At the r2SCAN level, neutral Al_As (next to 1 Al, 1 Ga and 2 In) in trigonal Al₃GaIn₂As₆ (P31m, No. 157) (36-atom cell, μ_i = μ_i(pure element)) (remark: doubtful) shows a ΔE_f of 3.0 eV.
According to HSE06, Sr_Ba in orthorhombic AuScBaSe₃ (Cmcm, No. 63) (sublattice concentration 1/6) has a calculated largest eigenvalue gap in the neighborhood of the Fermi level of 1.623 eV and a calculated electronic gap between occupied and empty levels of 1.623 eV.
At the HSE06 level, a (112̄0)-oriented hexagonal AlAgCo₂ surface (P6̄m2, No. 187) (4.0 Å slab) (remark: doubtful: the run may have ended in a false, metastable or unconverged electronic or spin state) shows a N(E) within ~0.2 eV of E_F of 0.231 states/eV per atom, a spin polarization near E_F of 56.79 % and a maximum local spin moment of 2.046 μ_B.
At the AM05 level, S_O (next to 6 Mg) in tetragonal FeMnMg₆O₈ (P4/mmm, No. 123) (sublattice concentration 1/16) shows a N(E) within ~0.4 eV of E_F of 0.219 states/eV per atom, a spin polarization near E_F of 92.20 %, a net spin magnetic moment per cell of 2 μ_B and a maximum local spin moment of 4.300 μ_B.
At the PBEsol level, a neutral N interstitial in BaAg3Sb2 (P-1) (24-atom cell) shows a N(E) within ~0.4 eV of E_F of 0.251 states/eV per atom.
According to HSE06, a (101̄0)-oriented hexagonal CdPdLa surface (P6̄2m, No. 189) (19.8 Å slab) has a WF of 2.9 eV.
According to HSE06, B_Si in orthorhombic Ba₂SiO₄ (Pnma, No. 62) (sublattice concentration 1/4) (remark: doubtful: it includes the strain energy of another functional's geometry) has a substitution energy E_sub of 4.1 eV.
At the PET-OMat-S (machine-learned potential) level, Sb_Se (3-fold site) in monoclinic CuLaSe₂ (P2₁/c, No. 14) (sublattice concentration 1/16) shows a substitution energy E_sub of 1.9 eV.
At the r2SCAN level, rhombohedral Al₄Pd₃Ir (R3, No. 146) shows a cell length a of 6.911 Å and a unit-cell parameter c of 8.297 Å.
At the HSE06 level, a (112̄0)-oriented rhombohedral AlYCO surface (R3̄m, No. 166) (5.2 Å slab) shows an average nearest-neighbour interatomic distance of 1.965 Å, a film thickness (nucleus to nucleus) of 3.468 Å and a minimum interatomic distance of 1.733 Å.
At the r2SCAN level, monoclinic ordered Sn₀.₅Si₃.₅C (Cm, No. 8) shows a cell length a of 6.313 Å, a b lattice parameter of 3.645 Å, a unit-cell parameter c of 15.18 Å, a density of 3.258 g/cm³, an average nearest-neighbour interatomic distance of 2.175 Å and an average distance between Sn and its 4 nearest neighbours of 2.221 Å.
According to PBEsol, the (001) surface of InGa2AlSe6 (C2/c) (6.5 Å film) has a valence band maximum below the vacuum level of 5.9 eV.